Task: estimate the rev-vdW-DF2 result for the band of the antisymmetric N-H stretch of NH2 bonded to Si (4 modes per cell) at the reacting site before the step N-H* + HfCl4 → N-HfCl3* + HCl on Si(100)-(2×1) with coadsorbed NH2 and H (one pair per dimer, all NH2 along one edge of the dimer row) (in-plane cell area of 1.2 nm²).
Answer: average bond length for the stretching mode 1.024 angstrom

Task: estimate the PBEsol result for the band of the Si-H stretch of SiH bonded to two Ge and Si (one mode per cell) at the reacting site after the step GeH4(g) → GeH3* + H* (at the two atoms of one dimer (bare Si and bare Si)) on clean Si0.25Ge0.75(001)-2×1 (in-plane cell area of 2.5 nm²) (remark: the product may have lower forms).
Answer: average bond length for the stretching mode 1.509 angstrom

Task: estimate the rev-vdW-DF2 result for the band of the Si-O stretch of OH bonded to Si (mixed with the motion of the slab's own bonds; 2 modes per cell) at the reacting site after the step O-MoCl4* + H2O → O-MoCl3(OH)* + HCl (earlier: MoCl5 binds at O-H and loses Cl as HCl) on α-cristobalite SiO2(101) surface with 4.9 single silanol groups per nm² (in-plane cell area of 1.6 nm²) (remark: the product may have lower forms).
Answer: average bond length for the stretching mode 1.644 angstrom

Q: What does r2SCAN+rVV10 give for the band of the Ge-H stretch of GeH bonded to three Ge (4 modes per cell) on Ge(100)-(2×1), with one SH and one H on each dimer, and every SH on the same side of the row (1.3 nm² cell)?
A: The average bond length for the stretching mode is 1.539 angstrom and the longitudinal interatomic force constant (Cartesian IFC) of the bond is 15.3 eV/Å².

Task: estimate the PBEsol result for the band of the antisymmetric N-H stretch of weakly hydrogen-bonded NH2 bonded to Si (2 modes per cell) at the reacting site before the step N-H* + SiMe3Cl → N-SiMe3* + HCl on β-Si3N4(0001) with surface densities of 6.0 nm⁻² for NH2 and 6.0 nm⁻² for NH (in-plane cell area of 1.5 nm²).
Answer: average bond length for the stretching mode 1.023 angstrom

Task: estimate the rev-vdW-DF2 result for the band of the Hf-O stretch of OH bonded to two Hf (mixed with the skeletal bend at Hf bonded to three Cl and three O; one mode per cell) at the reacting site before the step O-H* + O-HfCl3* → (O)2HfCl2* + HCl (earlier: HfCl4 binds at O-H and loses Cl as HCl) on hydroxylated (-111)-oriented monoclinic HfO2 surface with 2.3 × 10¹⁴ terminal and 2.3 × 10¹⁴ bridging OH per cm² (in-plane cell area of 1.3 nm²).
Answer: average bond length for the stretching mode 2.159 angstrom

Task: estimate the r2SCAN+rVV10 result for the band of the Al-N stretch of NH2 bonded to Al (mixed with the motion of the slab's own bonds; the higher in wavenumber of 2 such; one mode per cell) on (0001) surface of AlN with three quarters of the outermost aluminum atoms bonded to NH2 and the remainder to NH3 (in-plane cell area of 1.0 nm²) (remark: the slab has an unscreened polarization field).
Answer: average bond length for the stretching mode 1.855 angstrom and longitudinal interatomic force constant (Cartesian IFC) of the bond 13.0 eV/Å²

Q: What does rev-vdW-DF2 give for the band of the Ga-F stretch of F bonded to Ga (4 modes per cell) on fluorinated β-Ga2O3(010), with 2.9 terminal F and 8.7 bridging F per nm² (in-plane cell area of 1.4 nm²)?
A: The average bond length for the stretching mode is 1.764 angstrom.

Q: What does PBEsol give for the band of the S-H stretch of SH2 bonded to Zn (mixed with the S-H stretch of SH bonded to Zn; the highest in wavenumber of 6 such; one mode per cell) on H2S/zb-ZnS(110) (one molecule per top-layer Zn, 1/3 dissociated into SH and H) (in-plane cell area of 1.2 nm²)?
A: The average bond length for the stretching mode is 1.360 angstrom.